First-principles data

Mo3Al [Pm-3n], Re migration by the vacancy mechanism, on Mo's site, paired with a vacancy of Mo by optB86b-vdW on r2SCAN geometries (remark: not checked against measurements; an upper bound; activation energies built on it missed their lab check) → migration barrier (along [100]) 3.39 eV, upper bound on the migration barrier (in all three dimensions) 3.66 eV, top of the highest hop in which the guest moves (above the lowest guest-vacancy pair) 2.16 eV
diffusion of the interstitial N in bulk tetragonal WSi2 by DFT-PBEsol (remark: the same calculation in r2SCAN missed its lab check) → migration barrier 0.86 eV
face-centered cubic Au, diffusion of the Mo_Au-Vac_Au complex, path: the lowest for long-range travel by DFT-r2SCAN → migration barrier 1.16 eV
BN [F-43m], Au migration by the interstitial mechanism, path: the lowest for long-range travel, charge +1 by DFT-r2SCAN (remark: not checked against measurements) → migration barrier 3.82 eV, migration volume (positive if pressure raises the barrier) 2.7 Å³, slope of the migration barrier with tensile biaxial strain in the (001) plane (minimum over orientations) -140 meV/%, slope of the migration barrier with tensile biaxial strain in the (001) plane (maximum over orientations) -65 meV/%, slope of the migration barrier with tensile strain under uniaxial stress along [110] (minimum over orientations) -291 meV/%, slope of the migration barrier with tensile strain under uniaxial stress along [110] (maximum over orientations) 225 meV/%
NbB₂ (niobium boride) [P6/mmm, #191], bismuth diffusing by the vacancy mechanism, replacing niobium, with a niobium-site vacancy as its partner by DFT-r2SCAN (remark: not checked against measurements; the ideal crystal is unstable in this method; activation energies built on it missed their lab check) → migration barrier (within the (001) plane) 5.75 eV, upper bound on the migration barrier (in all three dimensions) 7.68 eV, top of the highest hop in which the guest moves (above the lowest guest-vacancy pair) 2.00 eV
ScAl intermetallic [Pm3̄m, #221], silicon diffusing by the vacancy mechanism, starting from an Si_Sc–V_Sc pair, whose minimum-energy arrangement puts Si on the Al sublattice by DFT-r2SCAN (remark: not checked against measurements; the whole cell distorts, so it may depend on the cell's size; activation energies built on it missed their lab check) → migration barrier (in all three dimensions) 1.39 eV, top of the highest hop in which the guest moves (above the lowest guest-vacancy pair) 1.39 eV
NbAl₃ intermetallic [I4/mmm, #139], platinum diffusing by the vacancy mechanism, replacing aluminum, with an aluminum-site vacancy as its partner by DFT-r2SCAN (remark: not checked against measurements; activation energies built on it missed their lab check) → migration barrier (in all three dimensions) 2.16 eV, top of the highest hop in which the guest moves (above the lowest guest-vacancy pair) 2.16 eV
VN [P-6m2], Cd migration by the vacancy mechanism, on N's site, paired with a vacancy of N by PBEsol on r2SCAN geometries (remark: not checked against measurements; a structure wasn't relaxed in its final electronic state; an upper bound; activation energies built on it missed their lab check) → migration barrier (within the (001) plane) 3.49 eV, upper bound on the migration barrier (in all three dimensions) 4.03 eV, top of the highest hop in which the guest moves (above the lowest guest-vacancy pair) 1.68 eV
V₂N (vanadium nitride) [P3̄1m, #162], interstitial gallium (Gaᵢ) diffusion by DFT-r2SCAN (remark: not checked against measurements) → migration barrier (within the (001) plane) 1.90 eV, migration barrier (in all three dimensions) 2.77 eV, solution energy at the highest saddle (against bulk Ga) 6.88 eV
IrAl intermetallic [Pm3̄m, #221], tin diffusing by the vacancy mechanism, starting from an Sn_Ir–V_Ir pair, whose minimum-energy arrangement puts Sn on the Al sublattice by DFT-r2SCAN (remark: not checked against measurements; the ideal crystal is unstable in this method; activation energies built on it missed their lab check) → migration barrier (in all three dimensions) 4.34 eV, top of the highest hop in which the guest moves (above the lowest guest-vacancy pair) 4.34 eV
Mo₂C (molybdenum carbide) [Pbcn, #60], interstitial rhodium (Rhᵢ) diffusion, lattice constants a < c < b by RPBE on r2SCAN geometries (remark: not checked against measurements) → migration barrier (along [001]) 0.97 eV, migration barrier (in all three dimensions) 1.48 eV, solution energy at the highest saddle (against bulk Rh) 5.84 eV
Ta₂AlC (tantalum aluminum carbide) [P6₃/mmc, #194], interstitial tin (Snᵢ) diffusion by DFT-r2SCAN (remark: not checked against measurements) → migration barrier (within the (001) plane) 1.04 eV, upper bound on the migration barrier (in all three dimensions) 10.77 eV, solution energy at the highest saddle (against bulk Sn) 3.91 eV
ZrC (zirconium carbide) [Fm3̄m, #225], cadmium diffusing by the vacancy mechanism, replacing zirconium, with a zirconium-site vacancy as its partner by DFT-r2SCAN (remark: not checked against measurements; an upper bound; a lower path may be missing; activation energies built on it missed their lab check) → migration barrier (in all three dimensions) 5.04 eV, top of the highest hop in which the guest moves (above the lowest guest-vacancy pair) 3.47 eV
diffusion of the pair of substitutional Ge and a vacancy on Ru sites in bulk CsCl-type RuAl by RPBE (remark: not checked against measurements) → migration barrier 2.27 eV
diffusion of the pair of substitutional S and a vacancy on Ni sites along the Σ9 (221)[1-10] symmetric tilt grain boundary in CsCl-type NiAl by DFT-r2SCAN (remark: not checked against measurements; a path might leave an antisite behind; a lower path may exist) → migration barrier (along [1-10]) 2.07 eV, migration barrier (along [11-4]) 2.60 eV, migration barrier in the easiest direction minus the bulk's -0.81 eV, migration barrier in the easiest direction minus the bulk's, plus the segregation energy -2.27 eV
NbSi₂ (niobium silicide) [P6₂22, #180], rhodium diffusing by the vacancy mechanism, replacing silicon, with a silicon-site vacancy as its partner by DFT-r2SCAN (remark: not checked against measurements; activation energies built on it missed their lab check) → migration barrier (along [001]) 1.25 eV, upper bound on the migration barrier (in all three dimensions) 1.46 eV, top of the highest hop in which the guest moves (above the lowest guest-vacancy pair) 1.25 eV
O4 Si1 Zr1 [I4₁/amd, #141], interstitial manganese (Mnᵢ) diffusion, path: the lowest for long-range travel along one line, charge 0 by DFT-PBEsol (remark: not a true saddle in this method; an unconfirmed saddle; not checked against measurements) → migration barrier 0.00 eV, migration volume (positive if pressure raises the barrier) -0.4 Å³
TaB₂ (tantalum boride) [P6/mmm, #191], niobium diffusing by the vacancy mechanism, replacing tantalum, with a tantalum-site vacancy as its partner by optB86b-vdW on r2SCAN geometries (remark: not checked against measurements; activation energies built on it missed their lab check) → migration barrier (within the (001) plane) 6.09 eV, upper bound on the migration barrier (in all three dimensions) 8.27 eV, top of the highest hop in which the guest moves (above the lowest guest-vacancy pair) 5.92 eV
alpha-Al₂O₃ [R3̄c, #167], interstitial palladium (Pdᵢ) diffusion, path: the lowest for long-range travel, charge +2 by DFT-HSE06 (remark: a change of spin could lower the barrier; not checked against measurements) → migration barrier 3.05 eV, migration volume (positive if pressure raises the barrier) 4.6 Å³
diffusion of the pair of substitutional Cu and a vacancy on Si sites along the (211) twin boundary in C11b MoSi2 by DFT-r2SCAN (remark: not checked against measurements) → migration barrier (along [1-20]) 1.50 eV, migration barrier (along [21-5]) 1.75 eV, migration barrier in the easiest direction minus the bulk's 0.91 eV
diffusion of the pair of substitutional As and a vacancy on Si sites in bulk C54 TiSi2 by DFT-PBEsol (remark: the same calculation in r2SCAN missed its lab check) → migration barrier 0.78 eV
Ti₂AlN (titanium aluminum nitride) [P6₃/mmc, #194], yttrium diffusing by the vacancy mechanism, replacing aluminum, with an aluminum-site vacancy as its partner by RPBE on r2SCAN geometries (remark: not checked against measurements; an upper bound; activation energies built on it missed their lab check) → migration barrier (within the (001) plane) 0.73 eV, top of the highest hop in which the guest moves (above the lowest guest-vacancy pair) 0.08 eV
W [Pm3̄n, #223], vanadium diffusing by the vacancy mechanism, replacing tungsten, with a tungsten-site vacancy as its partner by PBEsol on r2SCAN geometries (remark: not checked against measurements) → migration barrier (along [100]) 2.63 eV, upper bound on the migration barrier (in all three dimensions) 2.77 eV, top of the highest hop in which the guest moves (above the lowest guest-vacancy pair) 2.30 eV, solute-vacancy binding energy (positive if they attract) -0.09 eV
diamond (C), interstitial molybdenum (Moᵢ) diffusion, path: the lowest for long-range travel, charge 0 by DFT-HSE06 → migration barrier 4.13 eV
ZrN [Fm-3m], Re migration by the interstitial mechanism by optB86b-vdW on r2SCAN geometries (remark: not checked against measurements) → migration barrier (in all three dimensions) 1.23 eV, solution energy at the highest saddle (against bulk Re) 11.29 eV
Hf [P6₃/mmc, #194], beryllium diffusing by the vacancy mechanism, replacing hafnium, with a hafnium-site vacancy as its partner by optB86b-vdW on r2SCAN geometries (remark: not checked against measurements) → migration barrier (within the (001) plane) 0.80 eV, upper bound on the migration barrier (in all three dimensions) 0.91 eV, top of the highest hop in which the guest moves (above the lowest guest-vacancy pair) 0.80 eV, solute-vacancy binding energy (positive if they attract) -0.02 eV
MoP (molybdenum phosphide) [P6̄m2, #187], yttrium diffusing by the vacancy mechanism, replacing molybdenum, with a molybdenum-site vacancy as its partner by PBEsol on r2SCAN geometries (remark: not checked against measurements; a structure wasn't relaxed in its final electronic state; activation energies built on it missed their lab check) → migration barrier (within the (001) plane) 4.13 eV, upper bound on the migration barrier (in all three dimensions) 5.70 eV, top of the highest hop in which the guest moves (above the lowest guest-vacancy pair) 2.06 eV
TaSi₂ (tantalum silicide) [P6₂22, #180], beryllium diffusing by the vacancy mechanism, replacing silicon, with a silicon-site vacancy as its partner by optB86b-vdW on r2SCAN geometries (remark: not checked against measurements; activation energies built on it missed their lab check) → migration barrier (within the (001) plane) 0.85 eV, upper bound on the migration barrier (in all three dimensions) 1.14 eV, top of the highest hop in which the guest moves (above the lowest guest-vacancy pair) 0.78 eV
Nb₄N₃ (niobium nitride) [I4/mmm, #139], magnesium diffusing by the vacancy mechanism, replacing niobium, with a niobium-site vacancy as its partner by RPBE on r2SCAN geometries (remark: not checked against measurements; activation energies built on it missed their lab check) → migration barrier (within the (001) plane) 3.37 eV, upper bound on the migration barrier (in all three dimensions) 4.22 eV, top of the highest hop in which the guest moves (above the lowest guest-vacancy pair) 2.28 eV
Ta₂C (tantalum carbide) [P3̄m1, #164], palladium diffusing by the vacancy mechanism, replacing tantalum, with a tantalum-site vacancy as its partner by DFT-r2SCAN (remark: not checked against measurements; activation energies built on it missed their lab check) → migration barrier (within the (001) plane) 3.43 eV, upper bound on the migration barrier (in all three dimensions) 4.94 eV, top of the highest hop in which the guest moves (above the lowest guest-vacancy pair) 2.54 eV
fcc Pt, diffusion of the Al_Pt-Vac_Pt complex, path: the lowest for long-range travel by DFT-PBEsol → migration barrier 1.26 eV
anatase (TiO₂), interstitial iron (Feᵢ) diffusion, path: the lowest for long-range travel, charge +3 by DFT-PBEsol (remark: not checked against measurements) → migration barrier 0.70 eV, migration volume (positive if pressure raises the barrier) 0.8 Å³